Calculated properties

La_Nb in B-niobia was studied in DD-RSH-CAM, where its nearest-neighbour distance d_NN of La (neighbour: O), charge +2 equals 2.29 Å, its off-center distance of the La dopant, charge state +2 equals 0.37 Å, its nearest-neighbour distance d_NN of La (neighbour: O), charge +1 equals 2.25 Å, its off-center distance of the La dopant, charge state +1 equals 0.31 Å, its nearest-neighbour distance d_NN of La (neighbour: O), charge 0 equals 2.26 Å and its off-center distance of the La dopant, charge state 0 equals 0.39 Å.